At the r2SCAN+rVV10 level, triclinic As3S6Sc (P1) shows a ΔE_f of -0.64 eV atom⁻¹. According to r2SCAN+rVV10, the (010) surface of AlO(OH) (Pmn21) has a valence band maximum below the vacuum level of 5.20 eV. According to DFT-r2SCAN, ZnNbF6 (P-1) (remark: the magnetic order is undecided) has a max. atomic moment of 0.48 μB. According to DFT-r2SCAN, orthorhombic ordered LuFe2Sn0.5Ge0.5Si (Amm2) has a ΔE_f of -0.38 eV atom⁻¹. At the r2SCAN+rVV10 level, tetragonal FeNdTe3 (P4/nmm) shows a ρ of 6.71 g/cm^3, an energy above the convex hull of competing phases of 70 meV per atom and a Fermi-level density of states of 0.20 per eV per atom. According to DFT-r2SCAN, rhombohedral Al4FePd3 (R3) has a total magnetic moment per atom of 0.00 μB per atom. According to DFT-r2SCAN, trigonal N2TaZn (P3m1) has a ρ of 9.17 g/cm^3, an energy above the convex hull of competing phases of 65 meV per atom, an E_coh per atom of 5.58 eV atom⁻¹ and a Fermi-level density of states of 0.06 per eV per atom. At the r2SCAN+rVV10 level, the (1-10) surface plane of triclinic CrCs4FK4N9O5 (P1) (nonmagnetic calculation) (remark: perhaps lowered by a distortion) shows a specific surface energy of 0.36 J/m². At the r2SCAN+rVV10 level, cubic CdRuSc2 (Pm-3m) shows a total magnetic moment per atom of 0.00 μB per atom. According to r2SCAN+DMFT at 600 K with a fixed double counting, LaFe5P3 (P4mm) has a magnetic-ion contribution to the states at the poorer edge of the DMFT gap (0 if there is no gap or a wide band sets it) of 0.00 %. At the DFT-r2SCAN level, orthorhombic Li2MoTe3 (Pma2) shows a volume per atom of 25.9 Å^3/atom. At the DFT-r2SCAN level, trigonal In2O4Zn3 (P-3m1) (nonmagnetic calculation) shows a ΔE_f of -1.37 eV atom⁻¹. According to r2SCAN+rVV10, spinel N4SiSn2 has a ρ of 6.75 g/cm^3 and an E_coh per atom of 4.65 eV atom⁻¹. According to DFT-r2SCAN, hexagonal BaMoS3 (P-6) has a volume per atom of 27.7 Å^3/atom. According to r2SCAN+rVV10, harmonic, orthorhombic AgSSbTe (Pnma) has a r2SCAN wavenumber of the lowest Γ-point optical phonon (negative when imaginary) of 5 cm-1, a r2SCAN maximum zone-center phonon frequency without the nonanalytic correction of 322 cm-1, a softest cell-doubling zone-boundary phonon in r2SCAN (imaginary frequencies given as negative) of 5 cm-1, a max. imag. phonon freq. (r2SCAN, listed as negative, 0 if none) of 0 cm-1, a highest lattice vibrational frequency from the r2SCAN meta-GGA of 337 cm-1 and an average phonon frequency (r2SCAN) of 124 cm-1. At the DFT-r2SCAN level, trigonal C2Hf2MgTa2 (P-3m1) shows a ΔE_f of -0.60 eV atom⁻¹. At the r2SCAN+rVV10 level, monoclinic As3Cr3La (P21/m) shows a max. atomic moment of 3.44 μB, a magnetic polarization J of 0.00 T, an absolute DOS spin polarization at E_F of 0.00 % and a min(E_non-FM) − E_FM of -105 meV per magnetic atom. According to DFT-r2SCAN, V4Zn2N (Fd-3m) (remark: the magnetic order is undecided) has a max. atomic moment of 0.94 μB, a magnetic polarization J of 0.08 T, an absolute DOS spin polarization at E_F of 8 % and a min(E_non-FM) − E_FM of 0.8 meV per magnetic atom. According to r2SCAN+rVV10, orthorhombic Bi2OTa2 (Cmmm) has a ρ of 10.40 g/cm^3, an energy above the convex hull of competing phases of 272 meV per atom, an E_coh per atom of 5.55 eV atom⁻¹ and a Fermi-level density of states of 0.40 per eV per atom. At the DFT-r2SCAN level, hexagonal BFe4Y (P6/mmm) shows a ρ of 6.82 g/cm^3, an energy above the convex hull of competing phases of 22 meV per atom, an E_coh per atom of 4.99 eV atom⁻¹ and a Fermi-level density of states of 0.39 per eV per atom. According to DD-r2SCANH, orthorhombic CaTiO3 (Pnma) has a smallest vertical gap relative to the band gap E_g, both from DD-r2SCANH of 0.00 eV. According to DFT-r2SCAN, monoclinic NaO5OsSi (C2/c) has a volume per atom of 11.5 Å^3/atom. At the DFT-r2SCAN level, orthorhombic Si5Y2 (Cmcm) (nonmagnetic calculation) shows a volume per atom of 20.0 Å^3/atom. According to DFT-r2SCAN, tetragonal N2W (P42/mnm) has a ρ of 10.35 g/cm^3, an E_coh per atom of 6.06 eV atom⁻¹ and a Fermi-level density of states of 0.079 per eV per atom. In experiments on N2W (phase not stated), the density is 7.7 g/cm³ (298 K).